Calculated properties

crystal; space group; case; theory; remark; result
TiMnAlGa; I4/mmm; -; r2SCAN; doubtful; "Voigt–Reuss–Hill shear modulus 71.90 GPa; polycrystalline Young's modulus (Hill) 175.9 GPa; largest normal-mode wavenumber at the simulation cell's Brillouin-zone center 313.3 cm^-1; TiMnAl₂–TiMnGa₂ mixing energy (P4/mmm endmembers as reference) -3.118 meV atom⁻¹; Poisson's ratio (Hill) 0.223; longitudinal wave velocity of the polycrystalline aggregate 6.016 km/s"
NbCuIn₂; P4/mmm; -; LDA; -; formation energy per atom -0.01 eV per atom
Li₂LuBiTe₄; P2/m; -; rMS-RPBEl; doubtful; average electron effective mass 0.23 m_e
Ba₃La; Pmm2; -; PET-OMAD-S (machine-learned potential); -; V/N 47.9 Å³/atom
Al₅Sn; Cmmm; -; r2SCAN+D3(BJ); -; density of states within about 0.2 eV of the Fermi energy 0.390 states/eV per atom
PdAu2Sn4; R-3m; +3% uniaxial strain along [0001], other dimensions held; PBEsol; -; lowest q = 0 optical phonon frequency ν_opt (minus sign if imaginary) 25.11 cm^-1
V2Nb3N5; P-6m2; on the lattice of Ta2Nb3N5; PBEsol; -; density of states within about 0.2 eV of the Fermi energy 0.164 states/eV per atom
In5P4Sb; I-4m2; -; PET-OMAD-S (machine-learned potential); -; formation energy per atom -0.15 eV per atom
AuSn; P-6m2; at the lattice parameters of AuAl; PET-OMat-S (machine-learned potential); without LO-TO splitting; highest optical phonon frequency at Γ 200 cm^-1
Ta₂NbSi; Ama2; -; PET-MAD-S 1.6 (machine-learned potential); -; "Voigt–Reuss–Hill shear modulus 65.12 GPa; polycrystalline Young's modulus (Hill) 172.0 GPa; largest normal-mode wavenumber at the simulation cell's Brillouin-zone center 271.1 cm^-1; Poisson's ratio (Hill) 0.321; longitudinal wave velocity of the polycrystalline aggregate 4.527 km/s; transverse sound velocity vt of the polycrystalline aggregate 2.327 km/s"
CsNaS; P6₃/mmc; -; LDA; doubtful; direction-averaged hole mass mh (harmonic mean) 0.655 m_e
Y2NiPtC; P4/mmm; -; HSE06; -; V/N 17.6 Å³/atom